Computed values

## an extra N atom in amorphous Ru80P20, mean over cells, at the most stable site
DFT-r2SCAN results
remark: a learned potential made the glass
nearest-neighbour distance of N: 1.93 Å
number of nearest neighbours of N: 4.3

## single N atom inserted into amorphous Ru37Ta37N26, mean across simulation cells, at the energetically most favorable site
DFT-r2SCAN results
remark: a learned potential made the glass
nearest-neighbour distance of N: 2.01 Å
number of nearest neighbours of N: 4.3